First-principles data

Task: estimate the r2SCAN on HSE06 geometries result for a pair made of magnesium at the indium position and magnesium at the indium position in bixbyite In₂O₃ (charge -1, spin 1/2, on the In site with 6 O at a mean 2.18 Å and the In site with 6 O at a mean 2.19 Å, about C1 symmetry, nucleus: In with 6 O at 2.12 to 2.27 Å, 2.27 Å from the atom with the most spin) (remark: this charge is never the stable one; the isotropic part lacks core polarization).
Answer: isotropic ¹¹⁵In hyperfine coupling a -66.7 MHz and axial ¹¹⁵In hyperfine coupling b (A∥ = a + 2b) -2.81 MHz